Computed values

Calculations on HfNb3C4 in Cmmm with r²SCAN yield a mean Bader basin volume (Hf) of 10.7 Å³, a mean Bader basin volume (Nb) of 11.0 Å³ and a mean Bader basin volume (C) of 12.1 Å³. Calculations on Ag2InAl in P4/mmm with r²SCAN yield a mean Bader basin volume (Ag) of 20.5 Å³, a mean Bader basin volume (In) of 21.6 Å³ and a mean Bader basin volume (Al) of 11.7 Å³. With r²SCAN+rVV10, we obtain for Sb2Te2Se in Pnma a mean Bader basin volume (Sb) of 26.9 Å³, a mean Bader basin volume (Te) of 41.2 Å³ and a mean Bader basin volume (Se) of 34.8 Å³. With r²SCAN+rVV10, we obtain for La2AsBr2 in P-3m1 a mean Bader basin volume (La) of 23.4 Å³, a mean Bader basin volume (As) of 34.7 Å³ and a mean Bader basin volume (Br) of 39.5 Å³. Calculations on CaAu6Ge2 in P4/mmm with r²SCAN yield a mean Bader basin volume (Ca) of 14.2 Å³, a mean Bader basin volume (Au) of 20.5 Å³ and a mean Bader basin volume (Ge) of 17.7 Å³. With r²SCAN, we obtain for Nb4InB2P in P-6m2 a mean Bader basin volume (Nb) of 13.9 Å³, a mean Bader basin volume (In) of 24.3 Å³, a mean Bader basin volume (B) of 12.6 Å³ and a mean Bader basin volume (P) of 18.1 Å³. With r²SCAN, we obtain for ScIrGa5 in P4/mmm a mean Bader basin volume (Sc) of 11.3 Å³, a mean Bader basin volume (Ir) of 22.3 Å³ and a mean Bader basin volume (Ga) of 17.1 Å³. Calculations on Y3ScGa2 in Ibam with r²SCAN yield a mean Bader basin volume (Y) of 19.9 Å³, a mean Bader basin volume (Sc) of 15.2 Å³ and a mean Bader basin volume (Ga) of 38.8 Å³. With r²SCAN, we obtain for HfZr2N3 in P-3m1 a mean Bader basin volume (Hf) of 10.9 Å³, a mean Bader basin volume (Zr) of 11.6 Å³ and a mean Bader basin volume (N) of 12.4 Å³. With r²SCAN+U, we obtain for Ti2Si2O7 in C2/m a mean Bader basin volume (Ti) of 8.8 Å³, a mean Bader basin volume (Si) of 2.7 Å³ and a mean Bader basin volume (O) of 14.1 Å³. With r²SCAN, we obtain for BiVS2 in P-1 a mean Bader basin volume (Bi) of 30.3 Å³, a mean Bader basin volume (V) of 9.5 Å³ and a mean Bader basin volume (S) of 23.7 Å³. Calculations on Nb5Si3 in I4/mcm with r²SCAN yield a mean Bader basin volume (Nb) of 15.4 Å³ and a mean Bader basin volume (Si) of 17.3 Å³. Calculations on Rb2CaCdCl6 in Fm-3m with r²SCAN+rVV10 yield a mean Bader basin volume (Rb) of 30.6 Å³, a mean Bader basin volume (Ca) of 12.4 Å³, a mean Bader basin volume (Cd) of 15.0 Å³ and a mean Bader basin volume (Cl) of 33.5 Å³. Calculations on Ga3O3(PO4) in R3m with r²SCAN yield a mean Bader basin volume (Ga) of 7.8 Å³, a mean Bader basin volume (P) of 2.6 Å³ and a mean Bader basin volume (O) of 13.6 Å³. With r²SCAN, we obtain for MnGe in P6_3/mmc a mean Bader basin volume (Mn) of 12.3 Å³ and a mean Bader basin volume (Ge) of 20.3 Å³. Calculations on CuGaSeS in Cc with r²SCAN yield a mean Bader basin volume (Cu) of 14.5 Å³, a mean Bader basin volume (Ga) of 13.6 Å³, a mean Bader basin volume (Se) of 28.0 Å³ and a mean Bader basin volume (S) of 24.4 Å³. With r²SCAN, we obtain for SrMg2Ga in Cmcm a mean Bader basin volume (Sr) of 22.6 Å³, a mean Bader basin volume (Mg) of 16.7 Å³ and a mean Bader basin volume (Ga) of 49.8 Å³. Calculations on MgCoO3 in Pnma with r²SCAN+U yield a mean Bader basin volume (Mg) of 4.5 Å³, a mean Bader basin volume (Co) of 6.7 Å³ and a mean Bader basin volume (O) of 10.9 Å³. With r²SCAN, we obtain for Ba2AlGe3 in Fmmm a mean Bader basin volume (Ba) of 29.0 Å³, a mean Bader basin volume (Al) of 16.5 Å³ and a mean Bader basin volume (Ge) of 31.5 Å³. Calculations on Mg3In3Sn in P6_3/m with r²SCAN yield a mean Bader basin volume (Mg) of 11.3 Å³, a mean Bader basin volume (In) of 34.7 Å³ and a mean Bader basin volume (Sn) of 31.6 Å³. With r²SCAN, we obtain for La3AgGeS7 in P6_3 a mean Bader basin volume (Ag) of 18.0 Å³, a mean Bader basin volume (La) of 20.9 Å³, a mean Bader basin volume (Ge) of 12.0 Å³ and a mean Bader basin volume (S) of 26.8 Å³. With r²SCAN, we obtain for NdRhSi2 in Cmcm a mean Bader basin volume (Nd) of 19.3 Å³, a mean Bader basin volume (Rh) of 20.8 Å³ and a mean Bader basin volume (Si) of 17.2 Å³. Calculations on Ba4La2Ti3Nb2O18 in R-3m with r²SCAN yield a mean Bader basin volume (Ba) of 20.9 Å³, a mean Bader basin volume (La) of 18.2 Å³, a mean Bader basin volume (Ti) of 6.8 Å³, a mean Bader basin volume (Nb) of 8.9 Å³ and a mean Bader basin volume (O) of 12.6 Å³. Calculations on Ti5Si3 in I4/mcm with r²SCAN yield a mean Bader basin volume (Ti) of 11.8 Å³ and a mean Bader basin volume (Si) of 21.3 Å³.